| Compound | Symmetry | Case | Theory | Remark | Result |
|---|---|---|---|---|---|
| corundum-type In2O3 | R-3c, No. 167 | - | vdW-DF3-opt2 | doubtful | hole mass (harmonic mean over directions) 1.652 m_e |
| NbAlPb2O6 | Fm-3m, No. 225 | +2.4% strain along [110], no Poisson relaxation | optB88-vdW | - | hole mass (harmonic mean over directions) 0.435 m_e |
| Cs2InCl5 | P4/mmm | +0.5% uniaxial strain along [100] | DFT-PBEsol | doubtful | hole mass (harmonic mean over directions) 1.600 m_e |
| HfZrO4 | Pm | - | DFT (LDA) | doubtful | hole mass (harmonic mean over directions) 2.016 m_e |
| 2H-TaLiS2 | - | [1-100] axis strained uniaxially by -0.5% | DFT-PBEsol | - | hole mass (harmonic mean over directions) 0.618 m_e; energy relative to the unstrained cell 0.277 meV/atom; uniaxial stress, positive in tension -0.985 GPa |
| Ti2GeSiO8 | I-4, No. 82 | at the lattice parameters of Hf2GeSiO8 | DFT-r2SCAN | doubtful | hole mass (harmonic mean over directions) 1.788 m_e |
| NbLu3O7 | Pnma, No. 62 | - | DFT (LDA) | - | hole mass (harmonic mean over directions) 1.788 m_e |
| C10H18Br2N4S2Sn | P-1 | +2.4% uniaxial strain along [010], other dimensions held | rVV10 | doubtful: the cells may differ in a second way, such as a distortion that only some of them made, so their differences needn't come from the stated change | hole mass (harmonic mean over directions) 4.321 m_e; energy relative to the unstrained cell 0.158 meV/atom |